Computed values

[optB86b-vdW on r²SCAN geometries] Nb2N (P-31m), Sc on Nb's site, rich limits set by the pure elements or spontaneous vacancies, ignoring other compounds (remark: not checked against measurements): defect formation energy of dissolved Sc, Nb-rich chemical potentials, bulk Sc reference = -0.70 eV, defect formation energy of dissolved Sc, N-rich chemical potentials, bulk Sc reference = -2.27 eV
[rev-vdW-DF2] Si₂Cl₆ on the Ni-terminated (100) surface of δ-Ni₂Si (axes b < a < c) bearing 1.9 CH₂CHCH₂ species per nm², 1.05 nm² cell: d(Cl_ads–Ni_surf), shortest = 2.31 Å, maximum Cl-Si bond length within the adsorbate = 2.10 Å, r(Si–Si) within the adsorbate = 2.35 Å